{"formula": "amorphous InGaZnO_x (In/Ga/Zn molar ratio 1/3/2)", "case": "Zn atom (neighbours O at 1.94, 2.02, 2.05 and 2.13 Å; nearest metal Ga at 2.95 Å; 1.86 Å from the defect) at an O vacancy (charge +1; the missing O was bonded to 2 Ga and 1 Zn; nearest metals Ga at 1.6 Å, Zn at 1.9 Å, Ga at 2.5 Å, Ga at 3.0 Å and In at 3.5 Å)", "xc": "HSE06 on r2SCAN geometries", "remark": "a learned potential made the glass; it may ionize in a larger cell; this form is never the stable one in HSE06", "net s spin on the atom (in its PAW sphere) [electrons]": 0.012, "net p spin on the atom (in its PAW sphere) [electrons]": 0.010, "net d spin on the atom (in its PAW sphere) [electrons]": 0.005}
{"formula": "gas-phase reaction SeH(NEtMe) → Se + HNEtMe", "xc": "ωB97M-V//PBE0-D3(BJ)", "remark": "not checked against measurements; the products need a change of spin", "activation enthalpy at 298 K (one step) [kJ/mol]": 141.2, "Gibbs energy of activation at 298 K and 1 bar (one step) [kJ/mol]": 142, "Gibbs energy of activation at 500 K and 1 bar (one step) [kJ/mol]": 143, "Gibbs energy of activation at 700 K and 1 bar (one step) [kJ/mol]": 145}
{"formula": "α-quartz O2Si", "case": "Mg_Si–H_i complex, charge -1, C1 symmetry, local vibrational mode: the highest of 3, mainly a stretch of O-H", "xc": "r2SCAN", "share of the mode's kinetic energy (on the defect's H)": 0.94, "share of the mode's kinetic energy (on an O 0.98 Å from the defect's H)": 0.06, "angle of the motion from the c axis (for the defect's H) [degrees]": 49}
{"formula": "BCl3 at the θ-TaN(0001) surface, fully NH-terminated on the next N sites", "case": "associative (non-dissociative) adsorption at 1.12 nm⁻²", "xc": "rev-vdW-DF2", "remark": "an idealized termination; a bond of the surface opens", "shortest bond from adsorbate B to surface N [Å]": 1.50}